Computed values

We ran r2SCAN+rVV10 on NaAcOBr2 in P4/nmm and found that its energy offset between the first and second valence bands is 0.00 eV.
When C14H12F2N4S2 in P-1 is calculated with r2SCAN+rVV10, the energy offset between the first and second valence bands is 0.00 eV.
When Dy3GaO6 in Cmc2_1 is calculated with r²SCAN, the energy offset between the first and second valence bands is 0.10 eV.
When Ca2GeTe3 in Immm is calculated with r2SCAN+rVV10, the energy offset between the first and second valence bands is 0.25 eV.
When Sr3ScBi3 in C2/m is calculated with r2SCAN+rVV10, the energy offset between the first and second valence bands is 0.20 eV.
We ran r2SCAN+rVV10 on RbGeH2 in C2 and found that its energy offset between the first and second valence bands is 0.68 eV.
We ran r²SCAN on Ge2SiS6 in Ibam and found that its energy offset between the first and second valence bands is 0.25 eV.
We ran r2SCAN+rVV10 on C16H12BrNO in P-1 and found that its energy offset between the first and second valence bands is 0.13 eV.